DFT results

SevenNet-l3i5 (machine-learned potential) gives CuAu-ordered InGaSb2 (No. 115) an energy of formation of -0.1 eV per atom.
MACE-MPA-0 (machine-learned potential) predicts that SnZrTi2O8 (No. 115) has an energy of formation of -2.8 eV per atom.
PET-OMAD-S (machine-learned potential) gives InAl2PAs2 (No. 44) an energy of formation of -0.4 eV per atom.
SevenNet-l3i5 (machine-learned potential) gives Sn2ZrTiO6 (No. 99) an energy of formation of -2.3 eV per atom.
rev-vdW-DF2 gives Li2RhGa (No. 216) an energy of formation of -0.4 eV per atom.
MACE-MPA-0 (machine-learned potential) predicts that Ga4As (No. 215) (remark: doubtful: it includes the strain energy of another functional's geometry) has an energy of formation of 0.2 eV per atom.
PET-OMat-S (machine-learned potential) predicts that CoNiTe2 (R-3m) has an energy of formation of 0.1 eV per atom.
DFT (LDA) predicts that TaNbCr4 (No. 216) (remark: doubtful: it includes the strain energy of another functional's geometry) has an energy of formation of -0.1 eV per atom.
DFT-PBE gives Co2NiAl3 (P-3m1) an energy of formation of -0.6 eV per atom.
DFT (LDA) predicts that ScAlTe2H2 (Pmm2) has an energy of formation of -0.5 eV per atom.
MACE-MPA-0 (machine-learned potential) predicts that PtTe (No. 131) has an energy of formation of -0.3 eV per atom.
When Zn3P2 (tetragonal, P42/nmc) is measured, the formation enthalpy is -159 kJ/mol (298 K). revTPSS gives Zn3P2 (Pn-3m) (remark: doubtful: it includes the strain energy of another functional's geometry) an energy of formation of 0.1 eV per atom.
MACE-MPA-0 (machine-learned potential) predicts that LaAl6 (Pm-3m) has an energy of formation of 0.6 eV per atom.
DFT-PBEsol gives Al4O5 (No. 63) an energy of formation of -2.7 eV per atom.
DFT-r2SCAN predicts that Ba2LaCu2TaO8 (No. 123) has an energy of formation of -2.7 eV per atom.
PET-OMat-S (machine-learned potential) predicts that HfTaNbN3 (Imm2) has an energy of formation of -1.3 eV per atom.